First-principles data

crystal, space group, system, theory, remark, result
Sr3PbSe3S, Pm-3m, -, r²SCAN+rVV10, -, modulus of rigidity 30 GPa; Young modulus 75 GPa
Rb2Ni2(SO4)3 langbeinite, -, -, r²SCAN+U, -, bulk elastic modulus 69 GPa
KNa3Pt4As4S8, P1, "(001) surface, against: InP", r²SCAN+rVV10, from the mean of two faces 0.4 eV apart, VBM depth below vacuum (semi-local functional) 4.74 eV; χ (semilocal DFT) 2.91 eV
CaNi5Pt42(0001), P-6m2, -, r²SCAN, "on the CaPt3 side of (0001), O next to Ca, H to Pt", r²SCAN barrier height ΔE‡ for dissociating adsorbed H2O 0.58 eV; DFT-r2SCAN transition-state energy for bond cleavage in H2O -0.28 eV
Tl2W3O12, C2/c, -, r²SCAN+U, -, heat of formation -1.7 eV per atom
ZrSb2O7, C2/c, -, HSE, -, calculated VBM–CBM gap 3.4 eV
Sr3Ca4O5(O2)2, I4/mmm, -, HSE, -, calculated minimum direct band gap 4.47 eV; calculated Eg^SOC 4.44 eV
Hf11N12, R-3m, -, r²SCAN+rVV10, -, heat of formation -1.9 eV per atom
Zr9Au4C6, R-3m, -, r²SCAN, -, heat of formation -0.9 eV per atom
ZnSc5GaAl4O16, C2/m, -, r²SCAN, -, modulus of rigidity 92 GPa; Young modulus 239 GPa
Ho3Pt2, C2/m, -, r²SCAN, 4f moments left out, magnetic moment per atom 0.1 μB/atom
CuPt3O4, Pm-3n, -, r²SCAN, the magnetic order is undecided, site magnetic moment (max.) 0.11 μ_B; μ_0M_s 0.02 T; absolute spin polarisation at the Fermi level 51 %; E(lowest non-FM order) − E(FM) 3 meV per magnetic atom
Mg2Sn5Te8, P-3m1, -, r²SCAN, -, density 5.51 g/cm3; decomposition energy ΔEd (compound minus competing phases) 63 meV atom⁻¹; E_coh per atom 2.93 eV per atom; D(EF) 0.41 per eV per atom
KLaWO5, P212121, -, r²SCAN, -, V/N 17 Å³ per atom
CuAl21S32, P-4m2, -, HSE, -, calculated VBM–CBM gap 2.0 eV
SrHg2In, Cmcm, -, r²SCAN+rVV10, -, bulk elastic modulus 48 GPa
L12 Pt3Ge, Pm-3m, -, r²SCAN, -, bulk elastic modulus 229 GPa
Ba2MgO3, C2/c, (010) surface, r²SCAN+rVV10, -, VBM depth below vacuum (semi-local functional) 3.17 eV; χ (semilocal DFT) -0.88 eV
VFe4Co3, R-3m, -, r²SCAN, -, bulk elastic modulus 188 GPa
Ni4TaW3O16, P2, -, r²SCAN, -, calculated VBM–CBM gap 0.0 eV
Pt3AuSi(113), P4/nmm, -, r²SCAN, -, surface energy σ 1.5 J/m^2
Na2Co5O10, P-1, -, r²SCAN+U+rVV10, -, site magnetic moment (max.) 1.04 μ_B; μ_0M_s 0.00 T; E(lowest non-FM order) − E(FM) -17.5 meV per magnetic atom
LaPd4B, P6/mmm, -, r²SCAN, -, V/N 17 Å³ per atom
AgCd2InSe4, I-42m, -, r²SCAN, -, V/N 28 Å³ per atom